According to r2SCAN+rVV10, the band of the O-H stretch of OH bonded to Si (mixed with the O-H stretch of weakly hydrogen-bonded OH bonded to Si; one mode per cell) at the reacting site after the step O-SiMe3* + AlMe3 → O-AlMe2* + SiMe4 (earlier: SiMe3(NMe2) binds at O-H and loses NMe2 as HNMe2) on SiO$_{2}$(101) (α-cristobalite, 4.9 single silanols/nm²) (1.6 nm² supercell) (remark: such values missed their lab check in r2SCAN+rVV10; the product may have lower forms) has a harmonic wavenumber of 3779 cm-1 and a harmonic wavenumber with D in place of H of 2752 cm-1.
According to HSE06, Al-site Pt (Pt$_\text{Al}$) in 2H-aluminum nitride (charge -2, spin 1/2, about C1 symmetry, nucleus: Pt with 3 N at 2.06 to 2.18 Å, part of the defect and with the most spin) (remark: transition-metal guests' couplings missed their lab check; the orbital term is left out, and may be large) has an axial ¹⁹⁵Pt hyperfine coupling b (A∥ = a + 2b) of -280 MHz.